First-principles data

Calculations on a surface Zn atom (bonded to 4 O; 1.9 Å below the adsorbate-free surface's top heavy atom) beside reacted SiCl4 (split into Cl3Si (on O) and Cl (on Ga)) on amorphous InGaZnO4 with a surface OH density of 6.9 nm⁻² (coverage 0.86 × 10¹⁴ cm⁻²) with r²SCAN ΔSCF on r²SCAN+rVV10 geometries (remark: its lab check passed, but had no case like this; one small patch, and a learned potential made the glass; the surface is metastable, as it has a lower form; other products may be lower) yield a Zn 2p3/2 binding energy shift relative to the substrate peak of 0.30 eV, a Zn 2p3/2 initial-state shift vs. the substrate line of 0.09 eV and a relaxation contribution to the Zn 2p3/2 chemical shift with respect to the substrate peak of 0.21 eV. With DFT (r2SCAN), we obtain for an In atom (bonded to 6 O; 3.74 Å from the defect) at an O vacancy holding one H (charge -1; as H on metal; the missing O was bonded to 2 In, 1 Ga and 1 Zn; nearest metals Ga at 2.1 Å, In at 2.1 Å, Zn at 2.4 Å, In at 2.5 Å and In at 3.6 Å) in amorphous In-Ga-Zn oxide (In:Ga:Zn = 3:2:1) (remark: not checked against measurements; a learned potential made the glass; metals trap two of the electrons, and in HSE06 such forms are almost never as stable as charge +1; includes a lasting rearrangement of the glass; without the cell's charged background, about 0.2 eV higher per unit of positive charge; with the core hole its sign may differ) an In 1s XPS binding energy shift (initial-state approximation) referenced to the mean of all In sites in the defect-free film of -0.50 eV and an initial-state ΔBE(In 1s) vs. the same atom without the defect of -0.17 eV. Calculations on an inhibitor layer of acetic acid (bound by AcOH → C2H3O2* + ½ H2) on clean (100)-oriented TiN surface (supercell area of 1.78 nm²) with RPBE//r²SCAN+rVV10 (remark: r2SCAN+rVV10 missed its lab check on layers' densities and losses) yield a reaction energy per additional molecule on increasing the coverage from 0 to 0.6 nm⁻² of -1.50 eV, a reaction energy per additional molecule on increasing the coverage from 0.6 to 1.1 nm⁻² of -1.46 eV, a reaction energy per additional molecule on increasing the coverage from 1.1 to 1.7 nm⁻² of -1.40 eV, a reaction energy per additional molecule on increasing the coverage from 1.7 to 2.2 nm⁻² of -1.40 eV, a reaction energy per additional molecule on increasing the coverage from 2.2 to 3.4 nm⁻² of -1.31 eV and a reaction energy per additional molecule on increasing the coverage from 3.4 to 3.9 nm⁻² of -1.36 eV. With hybrid DFT (HSE06), we obtain for an interstitial boron atom in ordered Hf0.5Zr0.5O2 [Cmmm] (remark: a lower state may be missing; a further charge may be stable; this method missed its lab check) a maximum stable charge state of 3 e. With harmonic transition-state theory on rev-vdW-DF2, we obtain for the splitting of surface-bound HI into adsorbed hydrogen and iodine atoms on Cu(111) (remark: this method missed its lab check on barriers; the path may rise further; only an estimate, as no saddle converged) a decadic logarithm of the forward rate coefficient in s⁻¹ at 200 °C of 12.3, a decadic logarithm of the forward rate coefficient in s⁻¹ at 300 °C of 12.3, a decadic logarithm of the forward rate coefficient in s⁻¹ at 400 °C of 12.3, a 300 °C reverse rate constant per site at unit coverages, log10(k/s⁻¹) of -0.1 and a log₁₀ of the surface reaction probability per collision from the gas phase at 300 °C of 0.0. With DD-r²SCAN, we obtain for Sc on Ga's site next to a vacancy of Ga in wurtzite GaN [P63mc] (net spin 3 μB at charge 0 and 2 μB at charge -1) (remark: the spin is unsure; such values missed their lab check) a photon energy of vertical emission on electron capture at charge 0, if radiative of 1.46 eV, a vertical optical ionization energy, electron to the conduction band, initial charge state -1 of 2.66 eV, a vertical transition energy for radiative hole capture, initial charge state -1 of 1.03 eV and a Franck-Condon photoionization energy for hole release from charge 0 of 2.23 eV. Calculations on an interstitial tungsten atom in 4H-CSi (M_tot = 1 μ_B at q = +3, M_tot = 0 μ_B at q = +2) with DD-r²SCAN (remark: such values missed their lab check) yield a photon energy of vertical emission on electron capture at charge +3, if radiative of 2.37 eV, a vertical optical ionization energy, electron to the conduction band, initial charge state +2 of 3.18 eV, a vertical transition energy for radiative hole capture, initial charge state +2 of 0.32 eV and a Franck-Condon photoionization energy for hole release from charge +3 of 1.13 eV. With PBE0-D3(BJ)//ωB97X-D3(BJ), we obtain for the electron-induced breakup of a free CrO2H2 molecule into structurally rearranged CrO2H⁺, a neutral hydrogen atom and 2 outgoing electrons (remark: not checked against measurements; the double hybrid and the other functionals disagree) a 0 K thermochemical threshold energy of 9.10 eV. With ωB97M-V//r²SCAN+rVV10, we obtain for Me2O adsorbed on hydroxylated α-Al2O3(0001), with 15.3 bridging OH per nm² (coverage 0.73 per nm², intact) (remark: not checked against measurements) an energy of adsorption, negative when adsorption is favorable of -0.53 eV. Calculations on an In atom (bonded to 5 O and 1 H; to 5 O without the defect; 2.13 Å from the defect) at an O vacancy holding two H (charge 0; as two H on metals; the missing O was bonded to 1 In and 2 Ga; nearest metals Ga at 1.9 Å, Ga at 2.0 Å, In at 2.2 Å, In at 3.2 Å and Ga at 3.2 Å) in amorphous indium gallium oxide with an atomic In:Ga ratio of 1:1 with DFT (r2SCAN) (remark: not checked against measurements; a learned potential made the glass; with the core hole its sign may differ) yield an In 1s XPS binding energy shift (initial-state approximation) referenced to the mean of all In sites in the defect-free film of 0.60 eV and an initial-state ΔBE(In 1s) vs. the same atom without the defect of -0.01 eV. With PBE0-D3(BJ), we obtain for the gas-phase reaction WO2Cl2 + SiH4 → WO2HCl + SiH3Cl (remark: not checked against measurements) a reaction enthalpy ΔHr at T = 298 K of 43.8 kJ/mol and a ΔS_rxn at 298 K and 1 bar of 23 J/(mol K). Calculations on (ethylcyclopentadienyl)(pyrrolyl)ruthenium adsorbed on amorphous Si3N4 surface with 4.3 NH2 nm⁻² and 4.3 NH nm⁻² (supercell area of 1.16 nm²) with transition-state theory on rev-vdW-DF2//r²SCAN+rVV10 (remark: not checked against measurements; one patch of a glass that a learned potential made; the slab has a lower form) yield an Arrhenius activation energy of molecular desorption at 250 °C of 0.74 eV, a log10 of the molecular desorption rate constant in s⁻¹ at 150 °C of 9.1, a log10 of the molecular desorption rate constant in s⁻¹ at 250 °C of 10.8, a log10 of the molecular desorption rate constant in s⁻¹ at 350 °C of 11.9 and a log10 of the molecular desorption rate constant in s⁻¹ at 450 °C of 12.7. With hybrid DFT (HSE06), we obtain for oxygen vacancy near the a-Al2O3/a-SiO2 interface (d = 4.4 Å from interface 1 into a-Al2O3, local coordination 3 × Al) (remark: one site in one model; the glass itself may hold the carrier; this method missed its lab check) an E(0/-2) − EV, with EV of amorphous Al2O3 of 5.33 eV, a (0/-2) charge transition level below the CBM of amorphous Al2O3 of 0.10 eV, an E(0/-2) − EV, with EV of amorphous SiO2 of 5.85 eV and a (0/-2) charge transition level below the CBM of amorphous SiO2 of 1.62 eV. With r²SCAN+rVV10//rev-vdW-DF2, we obtain for the reaction Rh(acac)(cod)* → Rh(cod)* + acac* on Rh(111) precovered with 10.2 H per nm² (1.57 nm² cell, acac: acetylacetonate, cod: 1,5-cyclooctadiene) (remark: the same calculation in rev-vdW-DF2 missed its lab check on clean surfaces' barriers; any barrier to entering the layer is left out; DFT didn't follow the whole path; the slab's lower magnetic state isn't used) a transition-state energy relative to the gas-phase reactant of -2.58 eV. With transition-state theory on ωB97M-V//r²SCAN+rVV10, we obtain for (dimethylamino)trimethylsilane adsorbed on α-cristobalite SiO2(101) with 4.9 OCH3 per nm² (1.63 nm² cell) (remark: not checked against measurements; a lower, reacted state exists) a log10 of the molecular desorption rate constant in s⁻¹ at 150 °C of 12.4. With harmonic transition-state theory on optB88-vdW//rev-vdW-DF2, we obtain for the reaction AlH(CH3)I* → AlHI* + CH3* on Al/Sc-terminated Al3Sc(111) (remark: the same calculation in rev-vdW-DF2 missed its lab check on barriers) a decadic logarithm of the forward rate coefficient in s⁻¹ at 200 °C of 3.6, a decadic logarithm of the forward rate coefficient in s⁻¹ at 300 °C of 5.1, a decadic logarithm of the forward rate coefficient in s⁻¹ at 400 °C of 6.2, a 300 °C reverse rate constant per site at unit coverages, log10(k/s⁻¹) of 7.7 and a log₁₀ of the surface reaction probability per collision from the gas phase at 300 °C of 0.0.